Computed values

RuAl2Co (Fm-3m), (110) surface, 4.1 Å film | GGA-PBE | WF: 4.88 eV
(1 0 0) Fe3Ni2 surface (C2/m), 17.4 Å thick film | GGA-PBEsol | WF: 4.42 eV
(10-10) Fe2P-type Pt2Ge surface, 11.9 Å thick film | PW91 | WF: 5.09 eV
(1 0 0) TiPdSi2 surface (Pmn21), 5.9 Å thick film | PW91 | WF: 4.58 eV